{"formula": "LiRh2Mg", "sg": "Fm-3m", "xc": "GAM", "single-crystal elastic constant C44 [GPa]": 48.99, "Poisson's ratio (Voigt–Reuss–Hill average)": 0.328}
{"formula": "LuIr", "sg": "P6_3/mmc, hexagonal", "case": "-1.2% axial strain in the [0001] direction", "xc": "r2SCAN+D3(BJ)+SOC", "calculated electronic band gap [eV]": 0.00}
{"formula": "La2AgAuIn2Ga4", "sg": "C2", "case": "+1.6% biaxial strain in the (001) plane", "xc": "PET-OMat-S (machine-learned potential)", "remark": "without LO-TO splitting", "maximum zone-center phonon frequency (no LO-TO splitting) [cm⁻¹]": 209}
{"formula": "Ti2TaGe3", "sg": "P2/m, monoclinic", "xc": "HSE06", "ΔE_f [eV/atom]": -0.28}
{"formula": "WSiGe", "sg": "P3_212, trigonal", "case": "constrained to the TaSiGe lattice", "xc": "r2SCAN", "nearest-neighbor distance averaged over all atoms [Å]": 2.619, "average nearest-neighbor distance at the 10-coordinate W site [Å]": 2.740}
{"formula": "MgIn2SnS4", "sg": "I-42m, tetragonal", "xc": "rev-vdW-DF2", "calculated electronic band gap [eV]": 0.15}
{"formula": "MgZnSe2", "sg": "R-3m", "case": "-2.4% biaxial strain in the (10-10) plane", "xc": "LDA", "ΔE vs. the undeformed cell [meV/atom]": 11.20, "avg. in-plane stress (+ = tension) [GPa]": -4.032}
{"formula": "Na4RaP2", "sg": "R-3m", "case": "-2% uniaxial strain along [1-100]", "xc": "PET-MAD-S 1.6+D3(BJ) (machine-learned potential)", "lowest zone-center optical phonon frequency (negative if imaginary) [cm⁻¹]": 41.70}